DFT results

PET-OMAD-S (machine-learned potential) predicts that Ba4SSe3 in P4/mmm has a shear modulus (Hill average) of 21.20 GPa, a Young's modulus (Hill average) of 53.97 GPa, an elastic constant C11 of 66.20 GPa, an elastic constant C12 of 38.49 GPa, an elastic constant C13 of 13.77 GPa and an elastic constant C33 of 91.50 GPa.
SevenNet-l3i5 (machine-learned potential) predicts that Nb3Mo3Pt2 in R32 has a shear modulus (Hill average) of 67.54 GPa, a Young's modulus (Hill average) of 184.6 GPa, an elastic constant C11 of 314.8 GPa, an elastic constant C12 of 173.9 GPa, an elastic constant C13 of 200.5 GPa and an elastic constant C33 of 291.2 GPa.
PET-MAD-S 1.6 (machine-learned potential) gives MoTiCAs in P63mc a shear modulus (Hill average) of 89.52 GPa, a Young's modulus (Hill average) of 230.6 GPa, an elastic constant C11 of 274.2 GPa, an elastic constant C12 of 113.3 GPa, an elastic constant C13 of 149.8 GPa and an elastic constant C33 of 257.6 GPa.
SevenNet-0 (machine-learned potential) gives Cu2AuLa in R3m a shear modulus (Hill average) of 23.28 GPa, a Young's modulus (Hill average) of 63.85 GPa, an elastic constant C11 of 127.9 GPa, an elastic constant C12 of 75.20 GPa, an elastic constant C13 of 61.47 GPa and an elastic constant C33 of 103.0 GPa.
PET-OMat-S (machine-learned potential) gives AgCu2B in R3m a shear modulus (Hill average) of 21.49 GPa, a Young's modulus (Hill average) of 60.77 GPa, an elastic constant C11 of 133.9 GPa, an elastic constant C12 of 105.2 GPa, an elastic constant C13 of 104.9 GPa and an elastic constant C33 of 171.6 GPa.
EAM (force field) gives Au5W in R32 a shear modulus (Hill average) of 29.69 GPa, a Young's modulus (Hill average) of 84.04 GPa, an elastic constant C11 of 207.1 GPa, an elastic constant C12 of 153.6 GPa, an elastic constant C13 of 130.7 GPa and an elastic constant C33 of 241.9 GPa.
PET-MAD-S 1.6 (machine-learned potential) predicts that Tl4SiGe3P4 in Cm has a shear modulus (Hill average) of 28.74 GPa, a Young's modulus (Hill average) of 74.21 GPa, a Poisson's ratio (Hill average) of 0.291, a longitudinal speed of sound in a polycrystal of 3.910 km/s, a transverse speed of sound in a polycrystal of 2.123 km/s and an elastic Debye temperature of 238.8 K.
r2SCAN meta-GGA gives rock-salt scandium mononitride a shear modulus (Hill average) of 168.4 GPa, a Young's modulus (Hill average) of 400.0 GPa, an elastic constant C11 of 419.0 GPa, an elastic constant C12 of 110.3 GPa, an elastic constant C44 of 178.6 GPa and a Poisson's ratio (Hill average) of 0.187.
SevenNet-l3i5+D3(BJ) (machine-learned potential) gives LuAlCO in R-3m a shear modulus (Hill average) of 104.8 GPa, a Young's modulus (Hill average) of 263.8 GPa, an elastic constant C11 of 325.1 GPa, an elastic constant C12 of 97.04 GPa, an elastic constant C13 of 121.6 GPa and an elastic constant C33 of 313.6 GPa.
MACE-MPA-0 (machine-learned potential) gives CaRu2S6 in P-31m a shear modulus (Hill average) of 27.93 GPa, a Young's modulus (Hill average) of 74.23 GPa, an elastic constant C11 of 120.5 GPa, an elastic constant C12 of 81.80 GPa, an elastic constant C13 of 43.12 GPa and an elastic constant C33 of 93.36 GPa.
PET-OMat-S (machine-learned potential) predicts that IrAuSe2 in R-3m has a shear modulus (Hill average) of 28.39 GPa, a Young's modulus (Hill average) of 77.25 GPa, an elastic constant C11 of 126.6 GPa, an elastic constant C12 of 51.55 GPa, an elastic constant C13 of 70.64 GPa and an elastic constant C33 of 237.4 GPa.
SevenNet-0 (machine-learned potential) gives Zn2BaGeAs in I4mm a shear modulus (Hill average) of 11.85 GPa, a Young's modulus (Hill average) of 32.90 GPa, an elastic constant C11 of 68.31 GPa, an elastic constant C12 of 29.41 GPa, an elastic constant C13 of 44.15 GPa and an elastic constant C33 of 73.42 GPa.
DFT-LDA gives CdPb2SSe2 in Imm2 a shear modulus (Hill average) of 23.26 GPa, a Young's modulus (Hill average) of 62.38 GPa, a Poisson's ratio (Hill average) of 0.341, a longitudinal speed of sound in a polycrystal of 3.451 km/s, a transverse speed of sound in a polycrystal of 1.695 km/s and an elastic Debye temperature of 195.1 K.
PET-OMat-S (machine-learned potential) gives CrTi2Mo3V6 in Immm a shear modulus (Hill average) of 22.60 GPa, a Young's modulus (Hill average) of 65.03 GPa, a highest zone-centre vibration of the computed cell of 282.0 cm⁻¹, an energy of mixing from V2MoCr and V2MoTi in the Fm-3m structure of 1.953 meV/atom, a Poisson's ratio (Hill average) of 0.438 and a longitudinal speed of sound in a polycrystal of 5.369 km/s.
PET-OMat-S (machine-learned potential) gives TaSc4Mg3 in P4/mmm a shear modulus (Hill average) of 24.02 GPa, a Young's modulus (Hill average) of 62.73 GPa, an elastic constant C11 of 102.2 GPa, an elastic constant C12 of 8.87 GPa, an elastic constant C13 of 48.03 GPa and an elastic constant C33 of 71.59 GPa.
MACE-MPA-0 (machine-learned potential) gives Al4TiSnO10 in Amm2 a shear modulus (Hill average) of 84.19 GPa, a Young's modulus (Hill average) of 217.7 GPa, a Poisson's ratio (Hill average) of 0.293, a longitudinal speed of sound in a polycrystal of 8.337 km/s, a transverse speed of sound in a polycrystal of 4.512 km/s and an elastic Debye temperature of 676.0 K.
BLYP predicts that Li2MgZnBi2 in P-4m2 has a shear modulus (Hill average) of 17.94 GPa, a Young's modulus (Hill average) of 44.08 GPa, an elastic constant C11 of 52.66 GPa, an elastic constant C12 of 13.12 GPa, an elastic constant C13 of 16.17 GPa and an elastic constant C33 of 47.44 GPa.
DFT (PBEsol) gives Sn4PbSe5 in R-3m a shear modulus (Hill average) of 31.87 GPa, a Young's modulus (Hill average) of 80.22 GPa, an elastic constant C11 of 96.06 GPa, an elastic constant C12 of 26.85 GPa, an elastic constant C13 of 43.08 GPa and an elastic constant C33 of 80.06 GPa.
PET-OMAD-S (machine-learned potential) predicts that Hg2Zn2SSeTe2 in Cmm2 has a shear modulus (Hill average) of 16.51 GPa, a Young's modulus (Hill average) of 44.70 GPa, a Poisson's ratio (Hill average) of 0.354, a longitudinal speed of sound in a polycrystal of 3.268 km/s, a transverse speed of sound in a polycrystal of 1.554 km/s and an elastic Debye temperature of 172.9 K.
PET-OMAD-S+D3(BJ) (machine-learned potential) predicts that Pd2SiGeS8 in P-1 has a shear modulus (Hill average) of 35.88 GPa, a Young's modulus (Hill average) of 88.94 GPa, a highest zone-centre vibration of the computed cell of 426.6 cm⁻¹, an energy of mixing from PdSiS4 and PdGeS4 in the C2/m structure of 1.489 meV/atom and a Poisson's ratio (Hill average) of 0.240.
MACE-MPA-0 (machine-learned potential) gives CuRb4KO2Se in P4/mmm a shear modulus (Hill average) of 11.10 GPa, a Young's modulus (Hill average) of 28.50 GPa, an elastic constant C11 of 37.22 GPa, an elastic constant C12 of 7.65 GPa, an elastic constant C13 of 14.30 GPa and an elastic constant C33 of 58.53 GPa.
DFT (PBEsol) predicts that SnIn2ZnSb4 in I-42m has a shear modulus (Hill average) of 21.91 GPa, a Young's modulus (Hill average) of 56.52 GPa, an elastic constant C11 of 64.11 GPa, an elastic constant C12 of 35.05 GPa, an elastic constant C13 of 35.03 GPa and an elastic constant C33 of 65.32 GPa.
DFT (PBEsol) predicts that Ca6Se3S2 in C2/m has a shear modulus (Hill average) of 31.82 GPa, a Young's modulus (Hill average) of 77.95 GPa, a highest zone-centre vibration of the computed cell of 250.8 cm⁻¹, an energy of mixing from Ca6S5 and Ca6Se5 in the C2/m structure of 6.183 meV/atom, a Poisson's ratio (Hill average) of 0.225 and a longitudinal speed of sound in a polycrystal of 5.334 km/s.
PET-OMAD-S (machine-learned potential) gives half-Heusler BiCoHf in F-43m a shear modulus (Hill average) of 66.78 GPa, a Young's modulus (Hill average) of 171.3 GPa, an elastic constant C11 of 254.7 GPa, an elastic constant C12 of 69.67 GPa, an elastic constant C44 of 53.56 GPa and a Poisson's ratio (Hill average) of 0.283.